DFT results

* intermediate of the gas-phase protolysis Pt(MeCp)(CH3)3 + HBr → Pt(MeCp)(CH3)2Br + CH4, spin multiplicity 1, reacting bonds limited to the existing Pt-C and the new H-C: ωB97X-D3(BJ) H-C distance (bond that the reaction forms) 1.15 Å, H-C Mayer bond order (bond that the reaction forms) 0.72
* product complex of the gas-phase protolysis RhCp(CO)2 + HBr → RhBr(CO)2 + CpH, in the singlet electronic state: ωB97X-D3(BJ) H-C distance (bond that the reaction forms) 1.10 Å, H-C Mayer bond order (bond that the reaction forms) 0.92